B_{i} in monoclinic hafnium dioxide in P21/c, No. 14 (spin-polarized, total moment 1 μB at charge state +2 and 0 μB at charge state +1, not the lowest-energy structure but a metastable one at charge state +1) was studied in DD-r2SCAN + one-dimensional multiphonon theory with HSE06 coupling (remark: one charge is never the lowest (negative U); other routes probably dominate; near or past the s-wave limit, so it only shows fast capture; such values missed their lab check badly, and real capture can be far faster), where its electron capture cross section by direct multiphonon emission at 300 K for the defect in charge state +2 equals 1.3e-15 cm².